Calculated properties

Crystal & Symmetry & System & Functional & Computed electronic band gap [eV] \\
\hline
Sb6S3Se2Te4 & Cm & sheet, 2 layers & HSEsol & 0.77 \\
CaZr$_{4}$Zn$_{5}$ & P4/mmm & (1 1 0)-oriented surface, t$_{film}$ = 9.5 Å & HSEsol & 0.00 \\
InAlNSb & P3m1 & (11$\bar{2}$0)-oriented surface, t$_{film}$ = 5.8 Å & TM & 0.00 \\
SrPtGa$_{3}$ & Cmcm & (1 0 0)-oriented surface, t$_{film}$ = 12.6 Å & HSEsol & 0.00 \\